DFT results

When CuMgF5 in C2/c is calculated with DFT (r2SCAN), the bulk modulus is 90 GPa. We ran DFT (r2SCAN) on Y4NS3 in I4/mmm, no. 139 and found that its bulk modulus is 104 GPa. When Ba3(UO2)2(As2O7)(AsO4)2 in C2/c, no. 15 is calculated with r²SCAN+rVV10, the bulk modulus is 58 GPa. When strontium lanthanum iron oxide (Sr2LaFe3O9) in P-3m1, no. 164 is calculated with DFT (r2SCAN), the bulk modulus is 177 GPa. We ran DFT (r2SCAN) on rhombohedral CuTi2S4 and found that its bulk modulus is 97 GPa. When SrSi2O5 in Cmce is calculated with DFT (r2SCAN), the bulk modulus is 138 GPa. We ran r²SCAN+rVV10 on indium selenide (InSe) in R-3m, no. 166 and found that its bulk modulus is 28 GPa. Experimentally, InSe (phase not stated) has a bulk modulus of 24 GPa. When InGa(BO3)2 in R-3, no. 148 is calculated with DFT (r2SCAN), the bulk modulus is 194 GPa. We ran r²SCAN+rVV10 on LuScO3 in Ibca and found that its bulk modulus is 174 GPa. We ran r²SCAN+rVV10 on Ca3AsP in P21/c, no. 14 and found that its bulk modulus is 45 GPa. When PtCuGe24Si32P6 in P1 is calculated with DFT (r2SCAN), the bulk modulus is 86 GPa. When Rh3CuAl2 intermetallic in P4/mmm, no. 123 is calculated with DFT (r2SCAN), the bulk modulus is 212 GPa. We ran DFT (r2SCAN) on YB3O6 in Ibam, no. 72 and found that its bulk modulus is 155 GPa. We ran DFT-LDA on Hf2Ni intermetallic in I4/mcm, no. 140 and found that its bulk modulus is 153 GPa. When Co2Ir3 intermetallic in R-3m, no. 166 is calculated with DFT (r2SCAN), the bulk modulus is 299 GPa. We ran DFT (r2SCAN) on Sr2Ni9Ge in Cmmm and found that its bulk modulus is 126 GPa. When SrCuSF in P4/nmm, no. 129 is calculated with DFT (r2SCAN), the bulk modulus is 74 GPa. When SrRh4Zn8 intermetallic in I4/mmm, no. 139 is calculated with DFT (r2SCAN), the bulk modulus is 117 GPa. When indium aluminum arsenide (InAl2As3) in Cc, no. 9 is calculated with r²SCAN+rVV10, the bulk modulus is 71 GPa. When niobium chromium nitride (Nb3Cr3N) in Fd-3m, no. 227 is calculated with r²SCAN+rVV10, the bulk modulus is 225 GPa. When Nb14S5 in Pnma is calculated with DFT (r2SCAN), the bulk modulus is 196 GPa. When L10 MnPt is calculated with DFT (r2SCAN), the bulk modulus is 182 GPa. We ran r²SCAN+rVV10 on niobium tungsten selenide (Nb4WSe10) in Cmcm, no. 63 and found that its bulk modulus is 46 GPa. When titanium niobium carbide (Ti7NbC8) in Fm-3m, no. 225 is calculated with DFT (r2SCAN), the bulk modulus is 270 GPa. When holmium osmium telluride (Ho4OsTe) in P21/m, no. 11 is calculated with r²SCAN+rVV10, the bulk modulus is 60 GPa. When silver gallium tin oxide (AgGa16Sn7O32) in Cm, no. 8 is calculated with DFT (r2SCAN), the bulk modulus is 57 GPa. We ran DFT (r2SCAN) on cobalt titanium sulfide (CoTi15S32) in R3m, no. 160 and found that its bulk modulus is 53 GPa. When TaBe12 intermetallic in I4/mmm, no. 139 is calculated with DFT (r2SCAN), the bulk modulus is 140 GPa. We ran DFT (r2SCAN) on YMgAl in P-62m and found that its bulk modulus is 60 GPa. We ran DFT (r2SCAN) on AgCuHgGeS4 in I-4, no. 82 and found that its bulk modulus is 69 GPa. When Fe4Co3Si3 in R3m is calculated with DFT (r2SCAN), the bulk modulus is 246 GPa. When barium chromium oxide (Ba3CrO6) in Cmc21, no. 36 is calculated with DFT (r2SCAN), the bulk modulus is 37 GPa.